Calculated properties

## Ta8W (P-31m)
r2SCAN+rVV10 results
compression modulus: 217 GPa

## chalcopyrite Ga0.5Al0.5N
r2SCAN+rVV10 results
compression modulus: 206 GPa

## trigonal MoSeS (P-3m1, No. 164)
r2SCAN+rVV10 results
compression modulus: 51 GPa

## trigonal AlSi2Te (P-3m1, No. 164)
r2SCAN+D4 results
compression modulus: 37 GPa

## FeSbO3 (P21/c)
r2SCAN+U results
compression modulus: 52 GPa

## rhombohedral TlCeSe2 (R-3m, No. 166)
r2SCAN results
compression modulus: 39 GPa

## tetragonal Ca2CoSi (P4/nmm, No. 129)
r2SCAN results
compression modulus: 34 GPa

## orthorhombic Cr2MnC2 (Pnma, No. 62)
r2SCAN results
compression modulus: 234 GPa

## orthorhombic CdInAsTe (Pmn2_1, No. 31)
r2SCAN results
compression modulus: 48 GPa

## tetragonal InGa14Sb3As12 (I-4, No. 82)
r2SCAN+rVV10 results
compression modulus: 69 GPa

## BaSrCa5Bi2SiO6 (Cmcm)
r2SCAN results
compression modulus: 54 GPa

## rhombohedral HgCdIn6Ge6Sb2O28 (R-3m, No. 166)
r2SCAN results
compression modulus: 212 GPa

## Y2NiGe3 (Fddd)
r2SCAN results
compression modulus: 99 GPa

## monoclinic NiTe3 (C2/m, No. 12)
r2SCAN+rVV10 results
compression modulus: 68 GPa

## hexagonal ZrTaN2 (P6_3/mmc, No. 194)
r2SCAN results
compression modulus: 306 GPa

## monoclinic Na3BN2 (P2_1/c, No. 14)
r2SCAN results
compression modulus: 51 GPa